Computed values

formula, symmetry, case, method, result
Nb2WS5Se, Cm, -, r²SCAN+D3(BJ), N(E) within ~0.4 eV of EF 0.574 states/eV per atom
MgIrZn2, I4/mmm, -, r²SCAN, N(E) within ~0.4 eV of EF 0.331 states/eV per atom
Sc₄SiAsS₂, "P2/m, no. 10", "zinc at the silicon position, 1 in 4", TM, N(E) within ~0.4 eV of EF 0.352 states/eV per atom
intermetallic W₃Mo₅, "Pmm2, no. 25", "chromium at the molybdenum position (site 4 of 5), 20% Cr", r²SCAN+SOC, N(E) within ~0.4 eV of EF 0.539 states/eV per atom
calcium rhodium silicide CaRh₂Si₂, "I4/mmm, no. 139", "germanium at the silicon position, 1 in 10", optB88-vdW, N(E) within ~0.4 eV of EF 0.351 states/eV per atom
Y2CoZn, Fm-3m, "neutral Y vacancy, 32-atom cell", r²SCAN, N(E) within ~0.4 eV of EF 0.737 states/eV per atom
Pd₂₃SiIn₈, "I4̄m2, no. 119", -, r²SCAN, N(E) within ~0.4 eV of EF 0.395 states/eV per atom
intermetallic Sc₅Cu₂, "C2/c, no. 15", "neutral scandium vacancy (next to 4 Cu and 8 Sc), 28-atom cell", HISS, N(E) within ~0.4 eV of EF 0.641 states/eV per atom
Y6P2As3Sb, C2/m, -, r²SCAN, N(E) within ~0.4 eV of EF 0.096 states/eV per atom; Hill shear modulus 54.63 GPa; Young's modulus (Voigt–Reuss–Hill average) 133.4 GPa; ν (Hill average) 0.221; longitudinal wave speed cL in a polycrystal 5.405 km s⁻¹; shear sound speed (polycrystalline) 3.234 km s⁻¹
intermetallic V₁₁Mo, "Immm, no. 71", "neutral vanadium vacancy (site 4 of 5), 24-atom cell", GGA-PBEsol, N(E) within ~0.4 eV of EF 1.482 states/eV per atom
intermetallic Mg₂NiCu₃, "R3̄m, no. 166", -, BLYP, N(E) within ~0.4 eV of EF 0.382 states/eV per atom
indium gallium carbide In₃Ga₅C₆, "Pm, no. 6", -, r²SCAN, N(E) within ~0.4 eV of EF 0.064 states/eV per atom
Mn₄AlC₂As, "P6̄m2, no. 187", "zinc at the arsenic position, 1 in 4", r²SCAN, N(E) within ~0.4 eV of EF 0.470 states/eV per atom; electron spin polarization in an energy window around EF -35.44 %; largest on-site spin moment 2.715 Bohr magnetons
vanadium gallium carbide V₈GaC₄, "P1̄, no. 2", "neutral vanadium vacancy (site 1 of 4), 26-atom cell", r²SCAN, N(E) within ~0.4 eV of EF 0.678 states/eV per atom
As₂Sb₂Te₃, "C2/m, no. 12", -, r²SCAN+rVV10, N(E) within ~0.4 eV of EF 0.179 states/eV per atom
hafnium zirconium carbide HfZr₅C₅, "P1̄, no. 2", "neutral zirconium vacancy (site 1 of 3), 33-atom cell", HSE06, N(E) within ~0.4 eV of EF 0.232 states/eV per atom
intermetallic Hf₂Pt₃Pd₃, "P6₃/mmc, no. 194", "neutral hafnium vacancy (site 1 of 2), 32-atom cell", r²SCAN, N(E) within ~0.4 eV of EF 0.468 states/eV per atom
Ti₈CN₃, "P4̄m2, no. 115", "oxygen at the nitrogen position (site 1 of 2), 1 in 6", GGA-PBEsol, N(E) within ~0.4 eV of EF 0.507 states/eV per atom
rocksalt LaTe, -, -, HSE06, N(E) within ~0.4 eV of EF 0.615 states/eV per atom; Hill shear modulus 21.35 GPa; Young's modulus (Voigt–Reuss–Hill average) 57.26 GPa; stiffness matrix element C11 153.9 GPa; stiffness matrix element C12 13.20 GPa; stiffness matrix element C44 6.72 GPa
Ti3InN, Cmmm, "neutral N vacancy, 30-atom cell", GGA-PBEsol, N(E) within ~0.4 eV of EF 0.762 states/eV per atom
intermetallic Ti₅Pt₄Pd, "P4/mmm, no. 123", "neutral titanium vacancy (site 2 of 3), 40-atom cell", r²SCAN+SOC, N(E) within ~0.4 eV of EF 0.995 states/eV per atom
CaMg5Ga2, Immm, -, MS-B86bl, N(E) within ~0.4 eV of EF 0.375 states/eV per atom
yttrium palladium antimonide YPd₆Sb₄, "P6̄m2, no. 187", "neutral xenon in an interstitial position, 33-atom cell", HSE12s, N(E) within ~0.4 eV of EF 0.315 states/eV per atom
TiNbSn4, I4/mcm, "Hf substituting for Nb, 1 in 4", r²SCAN, N(E) within ~0.4 eV of EF 0.631 states/eV per atom